Task: estimate the PBEsol result for a neutral platinum monovacancy (site 1 of 4) in ordered PtSi0.25Ge0.75 (#6) (supercell of 32 atoms).
Answer: density of states within about 0.4 eV of the Fermi level 0.274 states/eV per atom

Q: What does PW91 give for Sb substituting for Se in PdSe2 (Pa-3) (12.5% Sb)?
A: The density of states within about 0.4 eV of the Fermi level is 0.542 states/eV per atom.

Q: What does PBE give for a neutral nitrogen monovacancy (next to 6 Zr) in Hf2Zr2N3 (#160) (-0.8% biaxial strain in the (0001) plane of the ordered structure, 28-atom supercell) (remark: doubtful)?
A: The density of states within about 0.4 eV of the Fermi level is 0.440 states/eV per atom.

Q: What does rVV10 give for a neutral copper monovacancy in vulcanite CuTe (supercell of 32 atoms)?
A: The density of states within about 0.4 eV of the Fermi level is 0.481 states/eV per atom.

Task: estimate the PBE+D3(BJ) result for Bi substituting for Se (next to 1 Mo and 2 W) in TaW2MoSe8 (Pmm2) (1 in 16) (remark: doubtful).
Answer: density of states within about 0.4 eV of the Fermi level 0.399 states/eV per atom

Q: What does r²SCAN give for a neutral S-on-W antisite (site 1 of 2) in SnW2MoS8 (P3m1) (36-atom cell)?
A: The density of states within about 0.4 eV of the Fermi level is 0.113 states/eV per atom.

Task: estimate the PBE result for a neutral zirconium monovacancy in ordered Hf0.5Zr0.5Mo2 (#216) (supercell of 24 atoms).
Answer: density of states within about 0.4 eV of the Fermi level 0.787 states/eV per atom

Task: estimate the r²SCAN result for a neutral N vacancy (site 1 of 3) in Zr6CN3 (R3) (30-atom cell).
Answer: density of states within about 0.4 eV of the Fermi level 0.577 states/eV per atom

Q: What does PBEsol give for TiGeSi (P21/c)?
A: The density of states within about 0.4 eV of the Fermi level is 0.351 states/eV per atom.

Q: What does PBEsol give for a neutral tellurium monovacancy in RhTe2 (#205) (supercell of 24 atoms)?
A: The density of states within about 0.4 eV of the Fermi level is 0.588 states/eV per atom.

Q: What does PBE give for a neutral tantalum monovacancy (site 2 of 2) in ordered TaW0.5Mo0.5S4 (#25) (supercell of 24 atoms)?
A: The density of states within about 0.4 eV of the Fermi level is 0.530 states/eV per atom.

Q: What does PBEsol give for a neutral yttrium monovacancy in YHfFe4 (#216) (supercell of 24 atoms)?
A: The density of states within about 0.4 eV of the Fermi level is 0.982 states/eV per atom, the spin polarisation near the Fermi level is -7.30 %, the net spin moment of the cell is 22.82 μB and the largest spin moment on one atom is 1.914 μB.